Computed values

cubic zirconium(III) nitride (ZrN) (Fm-3m), B bound to the N vacancy, B next to 6 Zr / r²SCAN (remark: not checked against measurements) / binding energy of interstitial boron to the vacancy excluding ZPE (positive for attraction): 4.72 eV / vacancy trapping energy of interstitial boron with zero-point correction (positive when trapping is favorable): 4.73 eV
cubic vanadium(IV) carbide (VC) (Fm-3m), B bound to the V vacancy, B next to 4 C, host C displaced off the lattice sites / r²SCAN (remark: not checked against measurements; run without spin, though r2SCAN would give the crystal moments; the lone vacancy reconstructs, with host C displaced off the lattice sites) / binding energy of interstitial boron to the vacancy excluding ZPE (positive for attraction): 2.61 eV / vacancy trapping energy of interstitial boron with zero-point correction (positive when trapping is favorable): 2.62 eV
cubic platinum dialuminide (PtAl2) (Fm-3m), B bound to the Pt vacancy, B next to 8 Al / r²SCAN (remark: not checked against measurements; the lowest interstitial has a host atom off its site, which may take a high barrier to reach; in the undisturbed crystal it would dissolve less, bind to vacancies much more strongly and perhaps move faster) / binding energy of interstitial boron to the vacancy excluding ZPE (positive for attraction): 2.61 eV / vacancy trapping energy of interstitial boron with zero-point correction (positive when trapping is favorable): 2.61 eV
tetragonal ruthenia (RuO2) (P42/mnm), B bound to the Ru vacancy, B next to 3 O / PBEsol on rescaled r2SCAN geometries (remark: not checked against measurements; run without spin, though r2SCAN would give the crystal moments) / binding energy of interstitial boron to the vacancy excluding ZPE (positive for attraction): 2.73 eV / zero-point-corrected vacancy binding energy E_bind of interstitial B (ZPE from r2SCAN, positive when binding is favorable): 2.73 eV
cubic wolfram (W) (Pm-3n), one boron atom captured by a single vacancy, the lowest of the inequivalent W sites, B next to 8 W / RPBE on rescaled r2SCAN geometries (remark: not checked against measurements) / binding energy of interstitial boron to the vacancy excluding ZPE (positive for attraction): 2.98 eV / zero-point-corrected vacancy binding energy E_bind of interstitial B (ZPE from r2SCAN, positive when binding is favorable): 3.03 eV
tetragonal Ta4N5 (I4/m), B bound to the Ta vacancy, B next to 3 N / PBEsol on rescaled r2SCAN geometries (remark: not checked against measurements) / binding energy of interstitial boron to the vacancy excluding ZPE (positive for attraction): 2.49 eV / zero-point-corrected vacancy binding energy E_bind of interstitial B (ZPE from r2SCAN, positive when binding is favorable): 2.49 eV